When Ir incorporated on the Zr sublattice in monoclinic ZrO2 in #14 (charge +1, spin 1, about C1 symmetry, nucleus: O with 1 Ir at 1.85 Å and 2 Zr at 2.18 to 2.27 Å, 1.85 Å from the atom with the most spin) is calculated with r2SCAN on HSE06 geometries (remark: the ground state is unsure; in a test radical the isotropic part was over 25% off the all-electron value), the isotropic ¹⁷O hyperfine coupling a is -20.0 MHz and the axial ¹⁷O hyperfine coupling b (A∥ = a + 2b) is 12.4 MHz. When a surface Ta atom (bonded to H and 5 N; 0.6 Å below the adsorbate-free surface's top heavy atom; one of 3 alike) beside intact adsorbed trisilylamine on adsorbate-free cubic-phase TaN(100) with structural distortion (surface concentration Γ = 0.65 nm⁻²) is calculated with r2SCAN ΔSCF on r2SCAN+rVV10 geometries (remark: its lab check passed, but had no case like this; the thin slab distorts; the surface is metastable, as it has a lower form; the slab is probably too thin, so it may be 0.4 eV off; at best metastable, as a reacted form is lower; a bond of the surface opens), the core-level Ta 4f7/2 binding-energy shift (relative to the substrate's own line) is -0.32 eV, the initial-state part of the Ta 4f7/2 shift (relative to the substrate's own line) is -0.47 eV and the final-state (screening) part of the Ta 4f7/2 shift (relative to the substrate's own line) is 0.15 eV. When the pre-reactive complex of the abstraction TiF4 + GeH3 → TiF3 + GeH3F in the gas phase (2S+1 = 2) is calculated with PW6B95-D3(BJ)//ωB97X-D3(BJ) (remark: not checked against measurements), the enthalpy at 298 K relative to the separated reactants is -8.6 kJ/mol. When wurtzite AlN with 8.33% Mg and 8.33% Si on the cation sublattice (biaxially strained (0%) (0001) film, single Al40Mg4Si4N48 SQS, coherent polarization reversal through the layered hexagonal phase) is calculated with r2SCAN+rVV10 (remark: not checked against measurements), the switching barrier is 420.5 meV per formula unit, the energy of the reversed state relative to the start, with the dopants left in place is 2.1 meV per formula unit and the spontaneous polarization (half the charge switched along c) is 135.2 μC/cm².